DFT results

PET-OMat-S (machine-learned potential) gives Ti$_3$RhCo$_5$Ir$_3$ intermetallic [No. 10] a v$_t$ (polycrystal) of 3.176 km s⁻¹ and a Debye temperature from elastic constants of 448.9 K.
PET-OMAD-S (machine-learned potential) predicts that Ba2Zn2SiSn [P-6m2] has a lowest zone-centre optic mode frequency (negative when imaginary) of 61.53 cm-1.
MACE-MPA-0 (machine-learned potential) predicts that Ni$_3$IrCo$_2$GeSi$_5$ [No. 25] has a shear modulus (VRH average) of 51.94 GPa, a Hill Young's modulus E$_H$ of 141.7 GPa, a maximum zone-centre vibrational frequency of the computational cell of 370.2 cm-1, a Voigt-Reuss-Hill Poisson ratio ν$_{VRH}$ of 0.364, a polycrystalline longitudinal sound velocity of 5.513 km s⁻¹ and a v$_t$ (polycrystal) of 2.549 km s⁻¹.
HSE06 predicts that a neutral antimony-on-indium antisite (4-fold site) in In$_4$AgSbSe$_8$ [No. 160] (relative to the pure elements, supercell of 28 atoms) (remark: doubtful: it includes the strain energy of another functional's geometry) has an energy of formation of 1.35 eV.
HSEsol+SOC predicts that Sb substituting for As (site 2 of 2) in La8As5P [I-4] (20% Sb) has a density of states N(E) averaged over approximately E$_F$ ± 0.4 eV of 0.643 states/eV per atom.
PBEsol gives the (110) surface of Ti5Mo3 [P4/mmm] (11.2 Å film) an E$_{vac}$ − E$_F$ of 4.61 eV.
vdW-DF3-opt1 gives NaS (disodium disulfide) [No. 139] (remark: doubtful) a reciprocal of the direction-averaged inverse hole effective mass of 1.034 mₑ.
HSE12s predicts that the (010) surface of Rb2PdO2 [Immm] (6.1 Å film) has a calculated band-gap energy of 1.30 eV.
HISS+SOC gives a neutral native lead interstitial in Pb$_7$S$_5$Se$_2$ [No. 2] (periodic cell with 28 atoms) (remark: doubtful) a calculated largest E$_g$ near the Fermi energy of 0.281 eV.
PBEsol predicts that the (10-10) surface of CePtIn [P-62m] (6.5 Å film) has a density of states N(E) averaged over approximately E$_F$ ± 0.2 eV of 4.093 states/eV per atom.
r²SCAN+rVV10 predicts that the (100) surface of Sr3PdCu [P21/m] (14.1 Å film) has a density of states N(E) averaged over approximately E$_F$ ± 0.2 eV of 0.487 states/eV per atom.
HSE06 gives nickel on the palladium site (site 1 of 2) in La$_8$PtPd$_5$ intermetallic [No. 82] (on 1 of 10 sublattice sites) a density of states N(E) averaged over approximately E$_F$ ± 0.4 eV of 0.794 states/eV per atom.
HSE06 predicts that ZrSrAs$_2$O$_8$ [No. 12] has a heat of formation of -2.28 eV/atom.
HSE06 gives the (001) surface plane of Sr$_3$Zn$_3$Ga intermetallic [No. 2] (thickness t = 14.6 Å) a calculated band-gap energy of 0.00 eV.
r2SCAN gives a neutral S vacancy (site 1 of 3) in a sheet of V2Sn2S3Se5 (36-atom cell, from the pure elements) an energy of formation of -0.52 eV.
TM gives zinc on the gallium site in Ga$_2$S$_3$ (digallium trisulfide) [No. 109] (on 1 of 16 sublattice sites) (remark: doubtful: it includes the strain energy of another functional's geometry) a substitutional energy of 1.46 eV.
vdW-DF-cx predicts that Sr$_3$Cu$_2$Sn$_4$ intermetallic [No. 12] has a density of states N(E) averaged over approximately E$_F$ ± 0.2 eV of 0.493 states/eV per atom.
HSE06 gives a film with its surfaces parallel to the (010) planes of Fe$_2$PVO$_7$ (~8 Å thick ({11-20} of the parent hexagonal lattice), outermost O replaced by Se) a calculated band-gap energy of 1.16 eV.
r²SCAN+D3(BJ) predicts that the (001) surface of Cs2IrOCl5 [Cmcm] (17.3 Å film) has a highest spin magnetic moment among all atomic sites of 0.834 μ_B.
PBEsol+DMFT predicts that cadmium on the copper site in CuSiO$_3$ (copper(II) metasilicate) [No. 51] (on 1 of 8 sublattice sites) (remark: not the ground state) has a highest long-lived on-site d-electron moment in the paramagnetic (PM) phase of 0.861 μ_B and a largest equal-time local magnetic moment of any d shell of 0.939 μ_B.
HSE06 gives iron on the copper site in NbIr$_2$Cu intermetallic [No. 139] (12.5% Fe doping) a density of states N(E) averaged over approximately E$_F$ ± 0.4 eV of 0.386 states/eV per atom, a degree of spin polarisation around E$_F$ of -1.19 %, a total spin moment per cell of 3.679 μ_B and a highest spin magnetic moment among all atomic sites of 3.425 μ_B.
r2SCAN gives a neutral aluminum-on-nickel antisite in NiAgCu$_4$Al$_2$ intermetallic [No. 160] (periodic cell with 32 atoms) an average outward displacement of the defect's nearest neighbors of 0.038 Å and a maximum atomic displacement in the host lattice of 0.395 Å.
MACE-MPA-0 (machine-learned potential) predicts that the (100) surface of Au2Ag [Pnma] (11.6 Å film) has a surface energy per unit area of 0.87 J/m².
MACE-MPA-0 (machine-learned potential) gives the (0001) surface plane of Nb$_4$W$_3$ intermetallic [No. 166] (thickness t = 13.0 Å) a surface energy per unit area of 3.28 J/m².